Calculated properties

O vacancy with added NH near the interface of amorphous HfO2 on amorphous In2O3, in the amorphous HfO2, 5.4 Å away from interface 1 by r2SCAN meta-GGA (remark: one site in one model; a metastable level in HSE06; the passivant doesn't stay bonded at the defect; a nearby site is lower; a lower state of another sort isn't counted; includes a wider rearrangement of the stack; the same calculation in HSE06 missed its lab check) → transition level above valence band of amorphous In2O3 (+3/+2) 0.56 eV, transition level above valence band of amorphous In2O3 (+2/+1) 0.96 eV